Task: estimate the HSE06 hybrid DFT result for interstitial O near the interface of amorphous HfO2 on amorphous InGa3Zn2O8 (1.1 Å into the amorphous InGa3Zn2O8 from interface 1, bonded to 1 Hf + 1 O at charge +2, bonded to 1 Ga + 1 Hf + 1 In at charge -2) (remark: one site in one model; this method missed its lab check).
Answer: isotropic O-17 hyperfine coupling of the atom with the most spin (charge state -1) -51.0 MHz

Q: What does transition-state theory with Eckart tunneling on ωB97M-V//ωB97X-D3(BJ) give for the gas-phase protolysis Ti(N(CH3)2)3Cp + N2H4 → Ti(N(CH3)2)2(NH2NH)Cp + HN(CH3)2 (remark: this method missed its lab check on rates)?
A: The log10 of the reaction probability per collision (100 °C, high-pressure limit) is -17.1, the log10 of the reaction probability per collision (200 °C, high-pressure limit) is -15.1, the log10 of the reaction probability per collision (300 °C, high-pressure limit) is -13.7 and the log10 of the reaction probability per collision (400 °C, high-pressure limit) is -12.7.

Task: estimate the optB88-vdW//rev-vdW-DF2 result for RuCl4* on NH-precovered Ru(0001), 7.9 NH nm⁻² (simulation cell of 1.02 nm² in the surface plane) (remark: the same calculation in rev-vdW-DF2 missed its lab check on clean surfaces; it may split as it lands).
Answer: change in adsorption energy from the clean surface (positive if weaker) 1.37 eV

Task: estimate the r2SCAN + transition-state theory result for a V_O filled by one H in amorphous In-Ta-O, In:Ta = 5:1 (averaged across sites) (remark: a learned potential made the glass; not checked against measurements; in r2SCAN it would probably ionise first at some sites).
Answer: log10 of the lowest-barrier hop's rate per second (charge +1, H moves among the metals, at 100 °C) -2.5, log10 of the lowest-barrier hop's rate per second (charge +1, H moves among the metals, at 250 °C) 2.0 and log10 of the lowest-barrier hop's rate per second (charge +1, H moves among the metals, at 400 °C) 4.5

Task: estimate the rev-vdW-DF2 result for the band of the O-H stretch of OH bonded to Si (one mode per cell) at the reacting site before the step Ta-O-H* + HfCl4 → Ta-O-HfCl3* + HCl (earlier: TaCl5 binds at O-H and loses Cl as HCl, then H2O replaces the grafted group's Cl with OH, releasing HCl (four times)) on hydroxylated (101) face of α-cristobalite SiO2 with 4.9 OH nm⁻² present as single silanols (lateral cell size 1.6 nm²) (remark: not checked against measurements).
Answer: infrared intensity (per cell, field normal to the surface) 3.4 km/mol

Task: estimate the RPBE + harmonic transition-state theory on rescaled r2SCAN geometries and vibrations result for N migration by the interstitial mechanism in HfB2 (P6/mmm) (in the fastest direction, within the (001) plane, under 1 bar of N2, as if the solution stayed dilute and no compound formed) (remark: not checked against measurements; a lower path may have been missed).
Answer: log10 of the permeability in atoms/(m s) (100 °C) -52.0, log10 of the permeability in atoms/(m s) (400 °C) -21.0 and log10 of the permeability in atoms/(m s) (800 °C) -6.6

Task: estimate the HSE06 (partly with r2SCAN force constants) + T-matrix result for Te on C's site in 4H-SiC (P63mc) (4H polytype, quasi-cubic (k) C site, charge +2) (remark: not checked against measurements; the defect's scattering is probably a little low; a charged defect's resonance can depend on the cell's size; from a small supercell, whose images affect the defect strongly).
Answer: lowest resonant phonon-scattering frequency (sharp or broad, from the scattering phase shifts) 3.6 THz

Task: estimate the binary-encounter-Bethe (BEB) theory on Hartree-Fock orbitals with an ωB97M-V threshold result for gaseous SiH2(NEtMe) (name: (ethylmethylamido)dihydridosilicon) (remark: this method missed its lab check).
Answer: peak total electron-impact ionization cross section 14.3 Å²

Q: What does r2SCAN meta-GGA give for interstitial N in the coincidence interface of θ-CuAl2(001), terminated by Al, with WC-type TaN(0001), terminated by Ta (ground-state solute site, one solute per 1.08 nm² of interface, lattice-matched at 3:15 surface cells with a 15° twist, TaN strained by 0.1% and -3.7%) (remark: an idealized interface, with no sites tried inside the TaN)?
A: The shortest N-Al distance from the solute is 1.86 Å, the Bader charge of the N solute is -2.54 e and the Voronoi volume of the N solute is 11.1 Å³.

Q: What does harmonic transition-state theory on RPBE//rev-vdW-DF2 give for the reaction AlCpCl2* → AlCl2* + (Cp)* on Al-terminated Ni2Al3(10-11)?
A: The log10 of the forward rate constant in s⁻¹ (200 °C) is 6.0, the log10 of the forward rate constant in s⁻¹ (300 °C) is 6.8, the log10 of the forward rate constant in s⁻¹ (400 °C) is 7.4, the log10 of the backward rate constant in s⁻¹ (300 °C, per site at unit coverages) is 6.3 and the log10 of the reaction probability per collision from the gas (300 °C) is 0.0.

Task: estimate the ωB97X-D3(BJ) result for gaseous Cr(CO)5(NCMe)⁺ (doublet, cation of: (acetonitrile)pentacarbonylchromium).
Answer: highest Hirshfeld spin population on one carbonyl ligand 0.05 and Hirshfeld spin population on the acetonitrile ligand 0.03

Q: What does r2SCAN meta-GGA give for an O atom (bonded to 1 In and 3 Zn; 3.64 Å from the defect) at an O vacancy holding one H (charge +1; as H on metal; the missing O was bonded to 2 Ga and 1 Zn; nearest metals Ga at 1.7 Å, Zn at 2.1 Å, Ga at 2.8 Å, Zn at 2.9 Å and In at 3.4 Å) in amorphous indium gallium zinc oxide with an atomic ratio of In:Ga:Zn = 2:1:2 (remark: not checked against measurements; a learned potential made the glass; includes a lasting rearrangement of the glass; without the cell's charged background, about 0.2 eV higher per unit of positive charge; with the core hole its sign may differ)?
A: The initial-state O 1s binding-energy shift (relative to its element's mean in the defect-free film) is 0.30 eV and the initial-state O 1s binding-energy shift (relative to the same atom without the defect) is 0.13 eV.

Task: estimate the r2SCAN+rVV10//rev-vdW-DF2 result for the reaction CH2CHCCH* → CHCHCCH* + H* on Rh(100) (remark: not checked against measurements).
Answer: reaction energy (each species adsorbed separately) -0.18 eV

Q: What does LAK + defect scattering theory give for the Vac(Ti)-N(i) complex in Al2Ti (Cmmm) (a < b setting) (remark: not checked against measurements)?
A: The residual resistivity in the dilute limit (averaged over directions) is 57.8 μΩ cm per at.%.

Task: estimate the r2SCAN+rVV10 result for antipolar orthorhombic (Pbca) Hf0.5Zr0.5O2 with S on 1.56% of the anion sites (stress-free, one quasi-random Hf16Zr16O63S cell) (remark: not checked against measurements).
Answer: energy relative to the polar Pca21 phase -18.5 meV per formula unit

Q: What does r2SCAN molecular dynamics give for one impact of a neutral 15 eV Ar atom on dimerized Si0.5Ge0.5(100) (2×1) with one Cl adsorbed on every dimer atom (along the surface normal, aimed 0.1 Å off the outermost atom (Cl), line of flight 0.10 Å from Cl located 2.0 Å above the top and 0.75 Å from Ge at the top, substrate at 0 K) (remark: one trajectory, not a mean)?
A: The greatest depth of the Ar (below the host's highest atom, negative above it) is -3.38 Å, the closest approach of the projectile to any Cl atom is 1.75 Å, the greatest recoil energy of any of the slab's Si atoms is 1.01 eV, the greatest recoil energy of any of the slab's Ge atoms is 8.45 eV and the greatest recoil energy of any of the slab's Cl atoms is 5.34 eV.